## BaSr2Zn (C2/m), neutral Ba vacancy, 32-atom cell
HISS results
mean density of states in a window of roughly ±0.4 eV centred on EF: 0.889 states/eV per atom

## triclinic La6AsP2Te3 (P-1), neutral tellurium vacancy (site 1 of 2), calculated in a cell of 36 atoms
PBEsol results
mean density of states in a window of roughly ±0.4 eV centred on EF: 0.491 states/eV per atom

## LaW2Si2C (P4/mmm)
HSE06 results
mean density of states in a window of roughly ±0.4 eV centred on EF: 0.308 states/eV per atom

## Ti2NbAl3 (Cmmm), Zn substituting for Al (next to 4 Al, 2 Nb and 6 Ti), 1 in 18
LDA results
mean density of states in a window of roughly ±0.4 eV centred on EF: 0.730 states/eV per atom

## YHfGe (P4/nmm)
HLE17 results
mean density of states in a window of roughly ±0.4 eV centred on EF: 0.814 states/eV per atom

## Sn3Ge5Si4 (Pm), B substituting for Si (next to 3 Ge and 1 Si), 6.25% B
LDA results
mean density of states in a window of roughly ±0.4 eV centred on EF: 0.098 states/eV per atom

## rhombohedral Mn5Al8 (R3m), iron on the aluminum site (next to 9 Al and 3 Mn), 1 out of 16
HLE17 results
remark: doubtful
mean density of states in a window of roughly ±0.4 eV centred on EF: 0.537 states/eV per atom
degree of spin polarisation around EF: -38.46 %
total magnetic moment per cell: 22.16 μB
max. atomic spin moment ms: 3.091 μB

## tetragonal Sr2BiF2 (I4/mmm)
r2SCAN results
mean density of states in a window of roughly ±0.4 eV centred on EF: 0.154 states/eV per atom